When tetragonal MgYScPd<sub>2</sub> (I-4m2) is calculated with DFT (PBEsol), the lowest ω<sub>opt</sub>(Γ) (< 0 if imaginary) is 79.66 cm-1. We ran DFT (PBEsol) on trigonal NaLi<sub>2</sub>YSb<sub>2</sub> (P-3m1) and found that its lowest ω<sub>opt</sub>(Γ) (< 0 if imaginary) is 96.65 cm-1. We ran r2SCAN meta-GGA on monoclinic In<sub>2</sub>B<sub>2</sub>O<sub>4</sub>SeS (Cm) and found that its lowest ω<sub>opt</sub>(Γ) (< 0 if imaginary) is 52.62 cm-1, its relative permittivity ε<sub>r</sub> (electronic contribution, averaged over directions) is 4.326 and its directionally averaged long-wavelength refractive index is 2.080. We ran r2SCAN meta-GGA on Ba2CaPbTe4 (P2/m) and found that its lowest ω<sub>opt</sub>(Γ) (< 0 if imaginary) is 38.19 cm-1, its relative permittivity ε<sub>r</sub> (electronic contribution, averaged over directions) is 7.066 and its directionally averaged long-wavelength refractive index is 2.658. When L12 MnPd<sub>3</sub> (Pm-3m) is calculated with PET-OMat-S (machine-learned potential), the lowest ω<sub>opt</sub>(Γ) (< 0 if imaginary) is 133.3 cm-1. We ran PET-MAD-S 1.6 (machine-learned potential) on CdZn3S3Te (P3m1) and found that its lowest ω<sub>opt</sub>(Γ) (< 0 if imaginary) is 40.78 cm-1. We ran rVV10 on trigonal Ge<sub>3</sub>S<sub>2</sub>Se<sub>3</sub>Te (P3m1) (lattice fixed to that of Hf<sub>3</sub>S<sub>2</sub>Se<sub>3</sub>Te) and found that its lowest ω<sub>opt</sub>(Γ) (< 0 if imaginary) is -34.28 cm-1. We ran PET-OMat-S (machine-learned potential) on rhombohedral InAl<sub>4</sub>As<sub>4</sub>Sb (R3m) (lattice fixed to that of InAl<sub>4</sub>P<sub>4</sub>Sb) and found that its lowest ω<sub>opt</sub>(Γ) (< 0 if imaginary) is 23.70 cm-1.